Simulation summary

r2SCAN gives lutetium orthoaluminate (P63/mmc) a net magnetic moment of 0.00 μB/atom. r2SCAN, with faces that a learned potential relaxed and DFT didn't predicts that V4O (P4/nmm) has a formation energy of a 5 nm particle, from slabs that a learned potential relaxed and DFT didn't of -0.705 eV per atom. r2SCAN gives B32 Ba1 Mg20 (P6/mmm) a bulk modulus of 105 GPa. r2SCAN gives the (110) surface of wurtzite-derived Mg2SbN3 (Cmc21) a surface energy of 1.75 J/m2. r2SCAN+U+rVV10 gives copper sesquioxide (Fdd2) a formation energy of -0.49 eV/atom. r2SCAN gives Ag1 Cs1 F12 H8 N2 Zn4 (001) (Pm) a surface energy of 0.44 J/m2. r2SCAN gives Mg26 Si1 Te27 (R3m) a shear modulus of 13 GPa and a Young's modulus of 35 GPa. the study of doping limits (r2SCAN, against HSE06's band edges) gives Cd8 O16 Si3 Sn1 (C222) a p-type doping limit above the valence-band top of 1.41 eV and a n-type doping limit below the conduction-band bottom of -1.05 eV. r2SCAN gives Li1 Pt4 Sn7 (P-43m) a density of 10.24 g/cm³, an energy above competing phases of 19 meV/atom, a cohesive energy of 4.44 eV/atom and a states at Fermi level of 0.28 per eV per atom. r2SCAN gives O16 Sr4 Ti3 Zr3 (C2) a shear modulus of 63 GPa and a Young's modulus of 167 GPa. r2SCAN gives Ag3 As1 Mg2 O6 (P63/mcm) a calculated band gap of 1.19 eV. r2SCANh predicts that BaCaLaAlSe5 (Fmmm) has a calculated least direct gap of 2.12 eV, a calculated band gap with spin-orbit coupling of 2.12 eV, a density of 5.08 g/cm³ and an energy above competing phases of 53 meV/atom. HSEsol gives beta-strontium carbodiimide (R-3m) a calculated least direct gap of 5.33 eV, a calculated band gap with spin-orbit coupling of 4.29 eV, a density of 3.16 g/cm³ and an energy above competing phases of -370 meV/atom. r2SCAN gives Bi4 Cs1 Ga1 Ta13 (P2/m) a formation energy of -0.05 eV/atom. HSE06 gives Sr24As28Te27 (Pm) a calculated band gap of 0.85 eV. r2SCAN+rVV10 predicts that RbScTe2 (R-3m) has a density of 4.76 g/cm³ and a cohesive energy of 3.99 eV/atom. r2SCANh gives F1 La8 O31 Si1 Ta7 (P1) a calculated band gap of 4.57 eV. PBEsol, with faces that a learned potential relaxed and DFT didn't gives In2 S2 Se1 (Pbcn) a formation energy of a 5 nm particle, from slabs that a learned potential relaxed and DFT didn't of -0.419 eV per atom. r2SCAN predicts that RbSbTeO6 (P-31c) has a net magnetic moment of 0.00 μB/atom. r2SCAN+rVV10 predicts that palladium phosphide sulfide (Pbcn) has a volume of 18.1 Å³/atom. r2SCAN gives bismutocolumbite (bismuth orthoniobate) a density of 7.24 g/cm³, an energy above competing phases of -38 meV/atom and a cohesive energy of 5.65 eV/atom. When BiNbO4 (phase not stated) is measured, the density is 7.297 g/cm³ (from XRD lattice parameters). r2SCAN gives Au4 Cu1 In20 Li1 Na1 Rh5 (100) (Cm) an adsorption energy of whole CO2 in r2SCAN of -1.04 eV. r2SCAN gives the (001) surface of Ti2BeGe3Te (P4/nmm) a surface energy of 0.07 J/m2. r2SCAN predicts that Be4 Hg1 Po4 Te1 (I-4) has a formation energy of -0.16 eV/atom. r2SCAN+rVV10 predicts that Ra2AuI3 (P21/m) has a shear modulus of 10 GPa and a Young's modulus of 27 GPa. r2SCAN+rVV10 gives Au1 Cs2 H2 (10-2) (P21/m) a surface energy of 0.23 J/m2. r2SCAN predicts that Al2 Mg1 P4 Si1 (Pc) has a net magnetic moment of 0.00 μB/atom. r2SCAN+rVV10 gives stannite copper cadmium germanium selenide a bulk modulus of 67 GPa. PBEsol predicts that scandium(II) oxide (Fm-3m) has a density of 4.72 g/cm³, an energy above competing phases of 13 meV/atom and a states at Fermi level of 0.44 per eV per atom. HSE06 predicts that Ga15PbSnSb15 (Cm) has a calculated band gap of 0.31 eV. r2SCAN gives Ag15 Al7 B8 Be1 Eu1 O32 (P1) a shear modulus of 48 GPa and a Young's modulus of 131 GPa. r2SCAN gives benitoite-type TlGe3TaO9 a density of 5.66 g/cm³, an energy above competing phases of 15 meV/atom and a cohesive energy of 5.42 eV/atom.